Relaxed structures from a DFT study of Cd on Al's site at the threading screw (c-type) dislocation in AlN (P63mc)

They can include metastable forms and reference structures, such as a clean host or a free molecule. Learned potentials proposed many of the starting structures, and made any amorphous part.

The defect in the dipole's cell (Al335CdN336, charge -1), relaxed in r2SCAN:
672
Lattice="17.0646 -18.8737 2.4891 20.2065 18.8737 -2.4891 0 0 9.9566" pbc="T T T"
N 26.643 11.685 -1.424
N 17.376 11.675 -1.333
N 15.842 14.332 -1.326
N 20.459 11.691 -1.209
N 23.552 11.693 -1.24
N 18.912 14.405 -1.109
N 22.008 14.402 -1.056
Al 14.231 9.892 -1.019
Al 26.672 9.879 -0.882
Al 15.802 7.225 -0.818
Al 25.123 7.185 -0.752
Al 17.352 9.887 -0.764
Al 15.795 12.547 -0.828
N 20.458 17.108 -0.808
Al 20.455 9.887 -0.654
Al 23.563 9.885 -0.694
Al 25.118 12.577 -0.68
Al 18.903 7.192 -0.641
Al 22.015 7.185 -0.618
Al 18.898 12.586 -0.628
Al 22.007 12.583 -0.579
Al 17.349 4.507 -0.545
Al 20.458 4.498 -0.452
Al 23.585 4.484 -0.506
Al 17.338 15.279 -0.53
Al 20.451 15.278 -0.399
Al 18.9 1.812 -0.213
Al 22.014 1.807 -0.198
N 31.337 1.931 -0.087
N 4.921 4.504 -0.11
Al 1.812 0.884 0.08
Al 4.903 0.881 0.086
Al 35.983 0.886 0.12
N 7.984 4.612 0.098
Al 14.117 -0.918 0.208
Al 23.522 -0.888 0.151
Al 7.943 0.924 0.25
Al 32.815 0.953 0.229
N 9.336 2.074 0.175
N 32.876 4.555 0.187
Al 26.579 -0.91 0.3
N 9.6 7.202 0.407
Al 15.769 -3.574 0.503
Al 25.074 -3.604 0.546
Al 6.458 3.593 0.48
N 11.068 -4.494 0.601
N 11.16 4.503 0.592
N 29.778 4.56 0.626
N 11.156 9.884 0.55
N 29.788 -4.498 0.67
Al 29.679 -1.501 0.733
Al 11.065 1.498 0.677
Al 12.666 -3.523 0.828
Al 7.981 6.345 0.811
N 12.711 7.203 0.765
Al 26.597 -6.353 0.905
Al 31.347 3.544 0.857
Al 9.45 3.77 0.885
N 28.193 7.196 0.864
N 14.259 9.9 0.882
Al 28.067 -3.769 0.956
N 12.871 1.964 1.044
N 26.632 9.879 1.017
N 7.978 -4.483 1.052
N 31.51 -1.941 1.092
N 28.479 1.786 1.121
N 26.616 4.47 1.083
N 14.281 4.555 1.105
N 15.817 7.213 1.083
N 25.087 7.182 1.142
N 17.361 9.904 1.135
N 15.802 12.609 1.068
Al 11.132 -6.28 1.177
N 9.562 -1.735 1.22
Al 11.12 6.304 1.172
N 20.452 9.894 1.247
N 23.542 9.894 1.206
N 25.09 12.596 1.222
Al 9.575 -8.985 1.309
Al 29.74 -6.291 1.273
N 4.902 -4.476 1.341
Al 29.808 6.308 1.259
N 18.902 7.185 1.259
N 22 7.178 1.284
Al 12.674 8.998 1.323
N 18.904 12.609 1.271
N 21.997 12.602 1.321
N 17.344 4.476 1.354
N 20.442 4.473 1.449
N 23.554 4.457 1.399
N 17.347 15.317 1.361
Al 8.016 -6.3 1.546
Al 9.564 -3.617 1.509
N 6.431 -1.775 1.524
Al 28.284 3.634 1.47
Al 28.224 8.98 1.455
Al 14.22 11.694 1.474
N 20.448 15.304 1.499
Al 31.329 -3.656 1.629
N 34.416 -1.744 1.611
N 25.06 1.728 1.619
N 15.763 1.752 1.591
Al 12.704 3.683 1.565
Al 14.238 6.346 1.582
Al 26.674 6.274 1.624
Al 15.787 9.01 1.624
N 3.354 -1.771 1.662
N 18.868 1.771 1.687
N 21.963 1.769 1.702
Al 25.109 8.975 1.711
Al 26.652 11.649 1.659
Al 17.334 11.698 1.745
Al 15.752 14.408 1.726
Al 17.336 6.3 1.82
Al 18.893 8.992 1.802
Al 22.004 8.985 1.834
Al 23.554 11.681 1.837
Al 6.467 -3.611 1.912
Al 15.772 3.61 1.925
Al 20.448 6.293 1.92
Al 23.566 6.282 1.862
Al 20.444 11.687 1.867
N 17.298 -0.927 2.005
N 20.416 -0.925 2.005
N 1.808 0.924 1.98
N 4.907 0.928 1.991
N 35.968 0.934 2.015
Al 25.137 3.582 1.971
Al 18.877 14.39 1.965
Al 21.997 14.379 2.02
Al 3.357 -3.602 2.07
N 14.092 -0.972 2.128
N 23.518 -0.944 2.061
N 7.949 0.939 2.114
N 32.786 0.981 2.147
Al 18.883 3.604 2.089
Al 21.998 3.6 2.108
N 26.561 -1.036 2.174
Al 7.884 -0.888 2.222
Al 32.787 -0.921 2.223
Al 10.673 -0.72 2.202
Al 14.132 0.95 2.197
N 18.881 -14.374 2.323
N 18.868 -3.61 2.274
N 21.977 -3.622 2.301
Al 4.894 -0.913 2.332
Al 29.251 0.679 2.288
Al 20.433 17.072 2.263
N 15.769 -14.36 2.406
N 25.079 -3.665 2.448
N 15.752 -3.611 2.398
Al 1.8 -0.909 2.367
Al 35.958 -0.903 2.36
Al 17.308 0.913 2.351
Al 20.413 0.91 2.392
Al 23.479 0.9 2.404
N 10.975 0.996 2.436
N 6.477 3.618 2.386
N 17.328 -11.68 2.508
N 20.432 -11.682 2.484
N 18.878 -8.988 2.522
N 17.322 -6.293 2.498
N 20.427 -6.299 2.451
N 29.573 -1.066 2.506
Al 26.322 0.712 2.48
N 23.525 -11.654 2.608
N 15.777 -8.987 2.63
N 21.98 -8.988 2.56
N 23.535 -6.324 2.551
N 14.223 -11.65 2.68
N 25.097 -9.01 2.744
N 14.213 -6.327 2.692
N 12.638 -3.675 2.733
Al 15.739 -1.763 2.739
Al 18.863 -1.781 2.683
Al 21.963 -1.792 2.714
Al 3.357 1.78 2.668
N 9.555 3.694 2.744
N 8.027 6.322 2.711
Al 20.426 -15.297 2.85
N 26.638 -6.35 2.803
N 28.16 -3.737 2.816
Al 6.437 1.783 2.773
Al 34.4 1.778 2.757
N 31.314 3.69 2.772
Al 17.327 -15.292 2.862
N 12.654 -8.971 2.878
Al 20.421 -4.483 2.931
Al 25.032 -1.844 2.861
Al 14.228 -15.281 3.016
Al 18.88 -12.598 3.028
N 11.099 -11.642 2.971
Al 17.326 -4.475 2.978
Al 23.514 -4.509 3.024
Al 9.493 1.849 3.045
Al 4.91 4.481 2.966
Al 15.783 -12.588 3.123
Al 21.972 -12.592 3.081
Al 17.337 -9.895 3.143
Al 20.426 -9.893 3.112
Al 18.879 -7.185 3.079
Al 21.968 -7.19 3.111
N 11.085 -6.293 3.078
Al 28.096 -1.896 3.139
N 11.161 6.277 3.073
Al 23.512 -9.88 3.231
N 9.536 -8.979 3.208
Al 15.793 -7.196 3.196
N 29.777 -6.284 3.174
Al 14.243 -4.53 3.181
Al 7.979 4.52 3.229
Al 32.905 4.547 3.223
N 29.777 6.365 3.158
N 12.712 8.972 3.223
Al 14.239 -9.875 3.319
Al 25.062 -7.214 3.293
Al 26.587 -4.548 3.311
Al 12.726 -1.953 3.323
N 28.133 3.976 3.279
Al 12.687 -12.56 3.357
N 7.955 -6.326 3.446
N 9.422 -3.721 3.379
Al 31.372 1.958 3.365
N 28.194 9.005 3.353
N 14.264 11.677 3.372
Al 26.634 -9.881 3.482
Al 12.683 -7.189 3.475
N 31.285 -3.511 3.525
N 12.671 3.524 3.462
N 14.251 6.274 3.476
N 26.593 6.368 3.524
Al 9.567 7.19 3.478
N 15.809 8.98 3.522
Al 11.133 -9.877 3.611
Al 28.185 -7.191 3.591
N 25.075 9.005 3.612
Al 11.126 9.886 3.631
N 17.363 11.688 3.641
N 26.634 11.675 3.56
N 15.825 14.4 3.609
Al 11.1 -4.508 3.666
Al 11.075 4.498 3.69
Al 29.792 4.562 3.699
N 17.348 6.273 3.719
N 18.904 8.98 3.701
N 21.996 8.983 3.735
N 23.546 11.702 3.738
Al 9.567 -7.204 3.831
Al 29.697 -4.492 3.767
N 6.426 -3.576 3.821
N 10.961 -1.372 3.801
N 15.785 3.566 3.815
N 20.443 6.276 3.819
N 23.535 6.274 3.765
N 20.454 11.692 3.769
N 29.741 1.223 3.869
N 25.087 3.553 3.886
Al 12.665 7.192 3.855
Al 28.226 7.208 3.923
N 18.908 14.4 3.868
N 22.009 14.405 3.922
N 3.338 -3.573 3.969
N 18.882 3.577 3.987
N 21.977 3.573 4.007
Al 14.228 9.89 3.961
N 7.902 -0.869 4.069
N 32.761 -0.856 4.139
N 14.12 0.869 4.111
Cd 27.722 2.103 4.118
Al 26.662 9.877 4.1
Al 15.784 12.589 4.126
Al 7.965 -4.595 4.168
Al 9.285 -2.055 4.205
N 4.88 -0.878 4.231
N 17.295 0.879 4.242
Al 14.198 4.491 4.158
Al 26.644 4.619 4.204
Al 15.778 7.196 4.159
Al 25.087 7.227 4.23
Al 17.339 9.89 4.209
N 20.472 17.106 4.164
Al 31.054 -1.7 4.272
N 1.792 -0.879 4.266
N 35.946 -0.871 4.253
N 26.255 0.579 4.292
N 20.391 0.877 4.289
N 23.429 0.863 4.299
Al 12.454 1.767 4.268
Al 18.886 7.192 4.334
Al 20.447 9.888 4.323
Al 23.551 9.899 4.285
Al 18.894 12.584 4.348
Al 25.116 12.581 4.298
Al 4.898 -4.505 4.42
Al 17.313 4.499 4.429
Al 21.998 7.191 4.361
Al 22.004 12.587 4.399
Al 17.341 15.274 4.446
Al 20.433 4.502 4.525
Al 23.553 4.494 4.466
N 15.801 -1.82 4.634
N 18.882 -1.812 4.582
N 21.98 -1.827 4.613
Al 34.336 -1.788 4.633
N 3.386 1.808 4.568
Al 15.7 1.807 4.611
Al 20.454 15.277 4.575
Al 3.343 -1.809 4.746
Al 6.43 -1.81 4.661
N 6.523 1.806 4.674
N 34.46 1.841 4.654
N 17.324 -15.258 4.762
N 20.433 -15.264 4.75
N 20.431 -4.507 4.831
N 25.074 -1.908 4.757
Al 18.843 1.811 4.759
Al 21.929 1.812 4.798
Al 24.971 1.775 4.793
N 14.214 -15.244 4.913
N 18.883 -12.578 4.928
N 17.329 -4.504 4.876
N 23.537 -4.54 4.926
N 9.706 1.853 4.903
N 4.944 4.495 4.868
N 15.774 -12.566 5.023
N 21.989 -12.576 4.982
N 17.334 -9.892 5.042
N 20.435 -9.89 5.012
N 18.882 -7.196 4.979
N 21.985 -7.204 5.012
N 28.262 -1.912 4.987
N 23.541 -9.885 5.13
N 15.791 -7.218 5.095
N 14.268 -4.604 5.077
Al 17.342 -0.879 5.078
Al 20.431 -0.886 5.084
Al 23.535 -0.904 5.138
Al 1.823 0.885 5.057
Al 4.938 0.878 5.075
Al 35.996 0.892 5.083
N 8.062 4.51 5.12
N 32.925 4.646 5.119
Al 17.318 -17.088 5.166
N 12.67 -12.516 5.248
N 14.22 -9.861 5.217
N 25.101 -7.222 5.191
N 26.664 -4.555 5.203
N 12.91 -2.068 5.156
Al 14.303 -0.921 5.235
Al 8.133 0.919 5.178
N 31.564 2.116 5.223
Al 26.681 -1.019 5.296
Al 32.947 0.958 5.263
Al 18.879 -14.396 5.402
N 26.67 -9.895 5.381
N 12.655 -7.187 5.377
Al 18.886 -3.578 5.354
Al 21.983 -3.592 5.379
N 9.613 7.189 5.376
Al 15.78 -14.389 5.487
N 11.106 -9.855 5.511
N 28.236 -7.211 5.491
Al 20.432 -6.283 5.531
Al 15.793 -3.59 5.465
Al 6.481 3.576 5.475
N 11.158 9.877 5.531
Al 17.339 -11.694 5.586
Al 20.429 -11.692 5.563
Al 18.886 -8.987 5.6
Al 21.974 -8.987 5.643
Al 17.343 -6.283 5.573
Al 23.527 -6.304 5.636
N 11.088 -4.493 5.566
Al 25.073 -3.634 5.555
N 11.181 4.499 5.584
N 29.719 4.508 5.613
Al 23.515 -11.678 5.697
Al 15.803 -8.995 5.71
N 9.539 -7.188 5.731
N 29.804 -4.51 5.661
Al 11.18 -1.498 5.654
Al 29.777 1.515 5.695
Al 14.247 -11.663 5.752
Al 25.079 -9 5.824
Al 14.273 -6.339 5.786
Al 9.583 3.525 5.806
Al 8.021 6.289 5.782
N 12.707 7.189 5.752
N 28.186 7.216 5.827
Al 26.634 -6.316 5.879
Al 12.799 -3.766 5.863
Al 28.189 -3.56 5.885
Al 31.442 3.801 5.899
N 14.262 9.882 5.86
Al 12.69 -8.978 5.958
N 9.372 -1.958 6.018
N 14.268 4.487 6.04
N 26.643 9.904 6
N 15.843 12.55 6.028
Al 11.152 -11.648 6.066
Al 11.13 -6.295 6.141
N 7.965 -4.547 6.072
N 26.606 4.553 6.12
N 15.811 7.189 6.055
N 25.076 7.214 6.13
N 17.368 9.879 6.108
N 31.299 -1.703 6.242
N 12.681 1.738 6.207
N 27.98 1.886 6.224
Al 11.117 6.283 6.162
Al 29.777 6.303 6.222
N 18.903 7.179 6.235
N 20.455 9.892 6.225
N 23.543 9.906 6.186
N 25.103 12.608 6.197
Al 9.578 -8.985 6.283
Al 29.738 -6.282 6.265
N 4.9 -4.469 6.319
N 17.343 4.479 6.332
N 21.996 7.184 6.262
Al 12.677 8.987 6.301
N 18.917 12.596 6.251
N 22.007 12.604 6.3
N 20.444 4.474 6.427
N 23.539 4.472 6.367
Al 28.23 8.996 6.432
Al 14.237 11.674 6.442
N 17.384 15.298 6.356
Al 8.01 -6.339 6.548
Al 9.542 -3.678 6.536
Al 31.298 -3.585 6.543
N 34.457 -1.771 6.537
N 15.811 1.779 6.515
Al 12.682 3.619 6.495
Al 14.232 6.301 6.535
N 20.472 15.302 6.475
N 3.37 -1.767 6.647
N 6.479 -1.746 6.557
Al 28.166 3.646 6.599
Al 26.664 6.338 6.621
Al 15.788 8.991 6.597
Al 26.676 11.685 6.637
N 18.883 1.774 6.66
N 21.973 1.77 6.698
N 25.052 1.754 6.664
Al 25.111 9.002 6.696
Al 17.358 11.661 6.722
Al 15.838 14.297 6.724
Al 17.338 6.298 6.798
Al 23.561 6.292 6.841
Al 18.9 8.982 6.779
Al 22.008 8.988 6.813
Al 20.457 11.683 6.846
Al 23.565 11.69 6.816
Al 6.473 -3.605 6.891
Al 15.778 3.613 6.902
Al 20.45 6.292 6.898
Al 18.911 14.375 6.947
N 17.34 -0.926 6.984
N 20.439 -0.924 6.985
N 23.552 -0.937 7.035
N 1.834 0.925 6.957
N 4.951 0.93 6.969
N 36.011 0.936 6.986
Al 25.114 3.605 6.956
Al 22.018 14.379 6.999
N 17.34 -17.057 7.064
Al 3.361 -3.599 7.051
N 14.297 -0.937 7.1
N 8.157 0.977 7.098
N 32.984 0.951 7.122
Al 18.889 3.605 7.064
Al 22.002 3.602 7.091
N 26.738 -1.024 7.2
Al 8.11 -0.946 7.167
Al 33.003 -0.872 7.231
Al 11.576 0.715 7.187
Al 14.361 0.889 7.21
Al 26.695 0.908 7.233
Al 20.479 17.068 7.247
N 18.891 -14.375 7.302
N 18.883 -3.61 7.255
N 21.992 -3.62 7.279
Al 1.818 -0.908 7.344
Al 4.932 -0.91 7.314
Al 35.994 -0.903 7.33
Al 30.228 -0.669 7.263
Al 17.347 0.914 7.327
N 15.781 -14.355 7.387
N 20.436 -6.301 7.43
N 15.775 -3.615 7.371
N 25.101 -3.649 7.449
N 11.268 -1 7.418
Al 20.433 0.91 7.374
Al 23.533 0.904 7.391
N 6.498 3.615 7.37
N 17.336 -11.677 7.486
N 20.443 -11.687 7.464
N 18.886 -8.989 7.501
N 21.99 -8.996 7.541
N 17.331 -6.296 7.474
N 23.545 -6.319 7.535
N 29.952 1.05 7.507
N 23.55 -11.685 7.593
N 15.785 -8.979 7.61
Al 3.384 1.781 7.643
N 14.24 -11.625 7.652
N 25.104 -9.015 7.721
N 14.229 -6.315 7.687
N 12.695 -3.691 7.723
Al 18.889 -1.781 7.665
Al 21.992 -1.788 7.687
Al 6.509 1.766 7.708
N 9.613 3.678 7.712
N 31.361 3.757 7.748
N 8.04 6.332 7.674
Al 17.335 -15.291 7.841
Al 20.44 -15.298 7.828
N 26.657 -6.356 7.769
N 28.227 -3.704 7.787
Al 15.81 -1.781 7.761
Al 25.106 -1.797 7.79
Al 34.485 1.8 7.779
N 12.655 -8.966 7.858
Al 20.434 -4.483 7.909
Al 4.922 4.475 7.947
Al 14.232 -15.264 7.982
Al 18.887 -12.598 8.007
N 11.101 -11.646 7.97
N 11.09 -6.269 8.043
Al 17.34 -4.481 7.953
Al 23.528 -4.498 8.009
Al 12.753 -1.848 8.029
Al 31.463 1.905 8.041
Al 15.79 -12.58 8.098
Al 21.984 -12.601 8.063
Al 17.342 -9.892 8.123
Al 20.432 -9.896 8.091
Al 18.887 -7.187 8.057
Al 21.977 -7.192 8.09
N 11.165 6.298 8.064
N 29.751 6.319 8.116
Al 23.525 -9.897 8.207
N 9.54 -8.96 8.185
Al 15.804 -7.192 8.184
N 29.783 -6.305 8.166
Al 26.623 -4.551 8.241
Al 14.272 -4.516 8.209
Al 8.007 4.534 8.158
N 12.714 8.984 8.2
Al 12.721 -12.51 8.35
Al 14.248 -9.859 8.3
Al 25.074 -7.215 8.264
Al 28.141 -1.967 8.348
Al 9.523 1.956 8.299
Al 32.934 4.55 8.257
N 28.197 8.989 8.333
N 14.268 11.675 8.343
Al 12.686 -7.181 8.449
N 7.996 -6.267 8.443
N 31.446 -3.71 8.419
N 9.575 -3.521 8.434
N 12.825 3.725 8.365
N 14.292 6.329 8.436
Al 26.637 -9.894 8.458
N 28.242 3.572 8.489
N 26.65 6.283 8.514
Al 9.569 7.195 8.462
N 15.821 8.996 8.498
Al 11.13 -9.869 8.594
Al 28.189 -7.199 8.576
N 25.095 8.983 8.593
Al 11.124 9.884 8.609
Al 11.172 -4.493 8.664
Al 29.774 -4.504 8.724
Al 11.148 4.512 8.65
Al 29.841 4.529 8.704
N 17.363 6.28 8.701
N 23.551 6.265 8.741
N 18.914 8.977 8.681
N 22.004 8.979 8.714
Al 9.584 -7.185 8.822
N 6.46 -3.561 8.782
N 29.903 -1.368 8.834
N 11.286 1.372 8.784
N 15.82 3.579 8.812
N 25.105 3.557 8.844
N 20.457 6.273 8.799
Al 12.682 7.207 8.821
N 3.361 -3.572 8.949
Al 28.238 7.19 8.922
N 18.909 3.576 8.964
N 22.006 3.574 8.989
Al 8.047 -4.486 9.127
N 8.121 -0.864 9.081
N 32.988 -0.864 9.078
N 14.344 0.871 9.057
Al 31.59 -2.03 9.237
Al 9.786 -1.764 9.237
N 1.827 -0.879 9.243
N 4.94 -0.877 9.207
N 36.012 -0.874 9.229
N 17.364 0.88 9.225
N 26.766 0.856 9.153
Al 28.499 1.753 9.169
Al 12.961 2.058 9.19
Al 26.699 4.484 9.175
Al 14.282 4.597 9.158
N 20.45 0.879 9.271
N 23.569 0.873 9.282
Al 4.931 -4.493 9.395
N 3.363 1.81 9.541
Al 6.539 -1.803 9.577
N 18.863 -1.807 9.565
N 21.974 -1.816 9.587
N 6.446 1.823 9.603
Al 25.198 1.785 9.649
N 17.336 -15.256 9.742
N 20.446 -15.263 9.727
Al 3.385 -1.807 9.717
N 15.727 -1.803 9.661
N 25.06 -1.833 9.682
Al 34.456 -1.801 9.671
Al 15.814 1.813 9.653
N 34.43 1.825 9.675
N 20.423 -4.501 9.809
N 14.23 -15.236 9.886
N 18.885 -12.575 9.907
N 17.306 -4.494 9.855
N 23.531 -4.521 9.905
N 12.546 -1.85 9.886
N 15.777 -12.557 9.998
N 21.993 -12.581 9.962
N 17.327 -9.88 10.022
N 20.433 -9.887 9.991
N 18.873 -7.189 9.958
N 21.98 -7.198 9.988
Al 17.347 -17.087 10.146
N 23.535 -9.89 10.104
N 15.768 -7.186 10.08
N 26.6 -4.628 10.134
N 14.189 -4.506 10.099
Al 17.31 -0.877 10.067
Al 20.424 -0.884 10.061
N 12.684 -12.516 10.246
N 14.218 -9.854 10.197
N 25.081 -7.24 10.162
N 27.956 -2.085 10.179
N 12.64 -7.18 10.346
Al 18.873 -3.576 10.332
Al 18.889 -14.393 10.38
N 26.666 -9.893 10.36
Al 21.975 -3.584 10.357
Al 15.792 -14.379 10.462
Al 20.431 -11.692 10.541
N 11.098 -9.862 10.489
N 28.222 -7.21 10.478
Al 20.426 -6.279 10.508
Al 17.34 -11.686 10.565
Al 18.883 -8.982 10.579
Al 21.973 -8.984 10.617
Al 17.332 -6.273 10.556
Al 23.523 -6.296 10.608
Al 14.254 -11.654 10.741
Al 23.519 -11.68 10.666
Al 15.793 -8.976 10.69
N 9.542 -7.184 10.719
Al 25.069 -9.009 10.801
Al 14.231 -6.286 10.758
Al 12.683 -8.972 10.935
Al 11.136 -11.663 11.031
N 17.327 -17.059 12.046
